* antimony(III) sulfate (No. 14), N_O, site multiplicity 4, Wyckoff letter e, coordinates 0.16 0.56 0.4: HSE06 (remark: further charges may be stable) E(+/-) - E_VBM 1.25 eV, E_CBM - E(+/-) 4.33 eV
* La3Nb8O24 (C2/m), (100) surface, ending in O over O and Nb2O2 and, on the other side, ending in 2 O over Nb2O2: r²SCAN mean surface excess energy per unit area 1.11 J/m², mean direction-averaged surface stress (tensile positive) 0.7 N/m
* thallium bismuth telluride (No. 166), (10-14) surface, Te termination above TlBi, from the bulk band edges: r2SCAN+rVV10 EA 4.1 eV
* NbTeSeI2 (No. 12): HSE06 computed electronic band gap of a single layer 1.91 eV
* CuHg2GaSe4 (I-42m), (001) surface, ending in half a plane of Hg over 2 Se: r2SCAN+rVV10 half the trace of the surface stress tensor (tensile positive) 0.3 N/m
* Sr3Mg2Cu2Sb4 (No. 164), (10-11) surface, Cu termination above Sb, Sr, Mg and Sb, from the bulk band edges: r2SCAN+rVV10 EA 3.0 eV
* Mg2PN3 (No. 36), (110) surface, N termination above MgPN: r²SCAN specific surface energy 1.9 J/m²
* hexaindium heptasulfide (No. 11), (10-2) surface, In termination above 2 S: r²SCAN shift of the outer In atoms toward the vacuum, relative to the slab midplane -0.38 Å
* Y3Ag4Sn4 (No. 71), (001) surface, a half layer of Y termination above 2 Ag: r²SCAN E_vac − EF 3.6 eV
* ZnAl2O4 spinel (Fd-3m), O migration by the vacancy mechanism, charge: -2, path: the easiest: r2SCAN on a learned potential's paths barrier height for migration 1.44 eV
* Zr3SbS8 (No. 166): r2SCAN+rVV10 layer height h from lowest to highest nucleus 2.88 Å, layer strain upon isolation from the bulk 0.0 %, bulk layer spacing d 5.94 Å, distance of closest approach between atoms of different layers 3.73 Å
* FeNiP (No. 189): r²SCAN formation energy from the elements -0.4 eV per atom
* Fe2NiSi (No. 216), (100) surface, a half layer of FeSi termination above FeNi: r²SCAN half the trace of the surface stress tensor (tensile positive) 3.4 N/m
* MgCdSe2 (R3m), Cd vacancy: r2SCAN+rVV10 with HSE06 band edges number of unpaired electrons in the +2 charge state 0.00, number of unpaired electrons in the -1 charge state 1, number of unpaired electrons in the -2 charge state 0.00
* delta-Pd2Al3 (No. 164), (0001) surface, Al termination above Pd: r²SCAN specific surface energy 1.6 J/m²
* Au3SbS3 (No. 161), hole trapped by its own lattice distortion: r²SCAN (remark: no self-trapped carrier was found) trapping energy 0.00 eV
* Ca3GaO (No. 221), (110) surface, 0.5 Ca (out of 2 Ca) termination above CaGaO and, on the other side, 1.5 Ca (out of 2 Ca) termination above CaGaO: r²SCAN mean surface excess energy per unit area 1.05 J/m², mean direction-averaged surface stress (tensile positive) 0.2 N/m
* YGaS3 (No. 40), Pm_Y, optimal growth conditions for forming the defect: r2SCAN+rVV10 with HSE06 band edges energy of formation for net charge +2 with the electron chemical potential at the VBM 0.37 eV, energy of formation for net charge +1 with the electron chemical potential at the VBM 0.15 eV, energy of formation for net charge 0 with the electron chemical potential at the VBM 0.30 eV
* NaLi3BaB6O12 (No. 148), (01-12) surface, O termination above B, from the bulk band edges: HSE06 EA -0.4 eV
* 2H-WS2 (P63/mmc), interstitial As: r2SCAN+rVV10 with HSE06 band edges E_CBM - E(2+/+) 1.25 eV, E_CBM - E(+/-) 0.99 eV
* Bi3SbO7 (P-1), interstitial Sb, in the growth that favours it most: r2SCAN with HSE06 band edges energy of formation for net charge +3 with the electron chemical potential at the VBM -3.25 eV, energy of formation for net charge +1 with the electron chemical potential at the VBM 1.61 eV
* Bi2P4O13 (No. 15), F_O, 8f site at (0.11, 0.49, 0.39): r2SCAN with HSE06 band edges (remark: further charges may be stable) E(+/-) - E_VBM 4.12 eV, E_CBM - E(+/-) 2.21 eV
* InGaN2 (I-42d), In vacancy: r2SCAN with HSE06 band edges (remark: further charges may be stable) number of unpaired electrons in the +3 charge state 0.00, number of unpaired electrons in the -1 charge state 2
* AgCu2F6 (No. 12), V_Ag migration, path: the easiest: r2SCAN on a learned potential's paths barrier height for migration 1.19 eV
* LaTi0.25Sc0.75O3 (Pnma), random alloy: r2SCAN+U atomic volume 13 Å³/atom
* AlIrBr6 (C2): r2SCAN+rVV10 energy per unit area required to peel a layer from the bulk 13.7 meV/Å², exfoliation energy E_exf 59 meV/atom, ionization potential (IP) of the isolated layer 6.40 eV
* yavapaiite-type BaGe(PO4)2, O_i, optimal growth conditions for forming the defect: r2SCAN with HSE06 band edges (remark: further charges may be stable) energy of formation for net charge +2 with the electron chemical potential at the VBM 2.56 eV, energy of formation for net charge +1 with the electron chemical potential at the VBM 1.72 eV, energy of formation for net charge 0 with the electron chemical potential at the VBM 3.19 eV, energy of formation for net charge -1 with the electron chemical potential at the VBM 6.65 eV, energy of formation for net charge -2 with the electron chemical potential at the VBM 9.94 eV
* Sc5Se8 (No. 12), (20-1) surface, a half layer of Sc termination above 3 Se: r2SCAN+rVV10 half the trace of the surface stress tensor (tensile positive) 0.0 N/m
* tetragonal double perovskite Sr2CaWO6, La_Ca: HSE06 (remark: further charges may be stable; The perfect crystal gains by a distortion that a defect or a carrier set off in another calculation, so it is probably unstable at 0 K, and these numbers are for the undistorted form) E(2+/+) - E_VBM 1.30 eV, E_CBM - E(2+/+) 3.23 eV, E(+/0) - E_VBM 3.76 eV, donor ionization energy (+/0) 0.77 eV
* PdGe2 (No. 225), (110) surface, PdGe2 termination above PdGe2: r²SCAN shift of the outer Pd atoms toward the vacuum, relative to the slab midplane -0.12 Å, shift of the outer Ge atoms toward the vacuum, relative to the slab midplane 0.02 Å
* Sr4In2N (No. 141), (103) surface, 2 Sr termination above In: r²SCAN half the trace of the surface stress tensor (tensile positive) 0.6 N/m
* Ta2NbW3Mo6 (No. 71), (100) surface, Ta2NbW3Mo6 termination above Ta2NbW3Mo6: r²SCAN E_vac − EF 4.6 eV